Computed values

Within PBEsol, Cs2TaSI5 [I4mm] is found to have a formation energy of -1.20 eV/atom.
AuLu<sub>2</sub>O<sub>2</sub> [No. 139] was studied in r²SCAN+rVV10, where its formation energy equals -2.87 eV/atom.
BaO<sub>3</sub>Pd [No. 182] was studied in HSE06 (remark: doubtful: it includes the strain energy of another functional's geometry), where its formation energy equals -1.43 eV/atom.
AgCuS [No. 194] was studied in LDA, where its formation energy equals -0.08 eV/atom.